First-principles data

Crystal	Symmetry	Method	Volume [Å³ per atom]
Cs3InPu2Br9	C2/m	r2SCAN+rVV10	41.0
LaInBr	R-3m	r2SCAN+rVV10	32.1
Ti2FeCoIr2Al2	P-4m2	r2SCAN	13.3
K2NaZnH5	I4/mcm	r2SCAN	16.2